First-principles data

| Compound | Space group | Functional | Reflectance at 450 nm [%] | Reflectance at 550 nm [%] | Reflectance at 633 nm [%] | Reflectance at 650 nm [%] |
|---|---|---|---|---|---|---|
| IrTeSe$_2$ | P1 | r2SCAN meta-GGA | 44 | 45 | 44 | 44 |